Calculated properties

amorphous InGaZnO4 with a low mass density of 5.24 g cm⁻³, Ga atom (bonded to 4 O; 3.49 Å from the defect) at an O vacancy holding one H (charge -1; as H on metal; the missing O was bonded to 2 Ga and 1 Zn; nearest metals Ga at 1.8 Å, Ga at 1.9 Å, Zn at 2.4 Å, Zn at 3.1 Å and Zn at 3.3 Å) / LAK on r²SCAN geometries (remark: such values missed their lab check; a learned potential made the glass; metals trap two of the electrons, and in HSE06 such forms are almost never as stable as charge +1) / ⁷¹Ga quadrupolar coupling constant C_Q: 21.9 MHz